First-principles data

A neutral Sr vacancy in SrMg2ScAu4 (R-3m) (32-atom cell, from the pure elements) was studied in SCAN (remark: doubtful: it includes the strain energy of another functional's geometry), where its formation enthalpy equals 3.7 eV.
Zn-site Ta (TaZn) in wurtzite zinc telluride (1 in 18) was studied in r2SCAN meta-GGA, where its energy of substitution equals 3.5 eV.
La substituting for Ba in BaAgSi (P213) (1 in 8) was studied in r2SCAN meta-GGA, where its unit-cell parameter a equals 6.873 angstrom, its doped-site bond distance d_avg, averaged over the 20 nearest neighbours equals 3.851 angstrom and its relative change in volume per atom equals -1.423 %.
Within r2SCAN meta-GGA, a (100) slab of BaRuPF (P4/nmm, no. 129) (10.2 Å film) is found to have an average nearest-neighbour interatomic distance of 2.425 angstrom, a vertical distance between the film's topmost and bottommost nuclei of 8.592 angstrom and a smallest interatomic separation of 2.264 angstrom.